Computed values

We ran DFT-r2SCAN on ordered Zr₀.₂₅Ti₀.₇₅Pd₃ (P4/mmm) and found that its E_form is -0.69 eV/atom. When Na3Ho3TeS8 (R-3m) is calculated with DFT-r2SCAN, the E_form is -1.70 eV/atom. When Ta2PtSe6 (C2/m) is calculated with r2SCAN+rVV10, the E_form is -0.78 eV/atom. When Zr₂Rh (Cmcm) is calculated with DFT-r2SCAN, the E_form is -0.55 eV/atom. We ran DFT-r2SCAN on TiRhPtIn (I4̄m2) and found that its E_form is -0.79 eV/atom. When BaCu₄As₂ (R3̄m) is calculated with DFT-r2SCAN, the E_form is -0.40 eV/atom. When Y₄SiSe₃ (I4/mmm) is calculated with DFT-r2SCAN, the E_form is -1.83 eV/atom. When ordered Sr₀.₅Ca₀.₅Pt₂ (F4̄3m) is calculated with DFT-r2SCAN, the E_form is -0.98 eV/atom. We ran DFT-r2SCAN on ScRh₄ZnAl₂ (P4/mmm) and found that its E_form is -1.02 eV/atom. When MnCu4Ga (Cmmm) is calculated with DFT-r2SCAN, the E_form is -0.08 eV/atom. We ran DFT-r2SCAN on Sr₂Ag₇Al₃ (P2/m) and found that its E_form is -0.25 eV/atom. When LaFe₅P₃ (Cmcm) is calculated with DFT-r2SCAN, the E_form is -0.60 eV/atom. We ran DFT-r2SCAN on KCuZnS2 (Cmme) and found that its E_form is -0.90 eV/atom. We ran DFT-r2SCAN on Nb₄C₃P (P6₃/mmc) and found that its E_form is -0.75 eV/atom. When Y₈RuIn₂ (C2/m) is calculated with DFT-r2SCAN, the E_form is -0.33 eV/atom. When Ac₂CuNiO₆ (Fm3̄m) is calculated with r2SCAN+U, the E_form is -2.40 eV/atom. We ran DFT-r2SCAN on LuTc₄Ge₂ (Cmmm) and found that its E_form is -0.38 eV/atom. We ran r2SCAN+rVV10 on K₂BaHgSb₂ (Pmc2₁) and found that its E_form is -0.75 eV/atom. When WCrP₂ (Imm2) is calculated with DFT-r2SCAN, the E_form is -0.42 eV/atom. When YbCd₂Sb₂ (P3̄m1) is calculated with r2SCAN+rVV10, the E_form is -0.55 eV/atom. When Mn₂Pd₈Pt (C2/m) is calculated with DFT-r2SCAN, the E_form is -0.26 eV/atom. We ran r2SCAN+rVV10 on NaBaScBr₆ (P3̄1c) and found that its E_form is -2.06 eV/atom. When Ca₂YHfSb₄ (P2/m) is calculated with r2SCAN+rVV10, the E_form is -1.04 eV/atom. When HCl (Cmc2₁) is calculated with r2SCAN+rVV10, the E_form is -0.63 eV/atom. When TaNiPd₂ (I4/mmm) is calculated with DFT-r2SCAN, the E_form is -0.39 eV/atom. We ran r2SCAN+rVV10 on Ti4SnTe8 (F-43m) and found that its E_form is -0.72 eV/atom. We ran r2SCAN+rVV10 on IrICl2 (P-1) and found that its E_form is -0.57 eV/atom. When Rb₆SbO₅Cl (F4̄3m) is calculated with r2SCAN+rVV10, the E_form is -1.64 eV/atom. We ran r2SCAN+rVV10 on KPb₂LaSe₄ (P2/m) and found that its E_form is -1.33 eV/atom. When Na₂NiIO₆ (C2/m) is calculated with DFT-r2SCAN, the E_form is -0.95 eV/atom. When LaYNi4In2 (Pmm2) is calculated with DFT-r2SCAN, the E_form is -0.44 eV/atom. When Ba2AuGa3Al4 (P-4m2) is calculated with DFT-r2SCAN, the E_form is -0.47 eV/atom.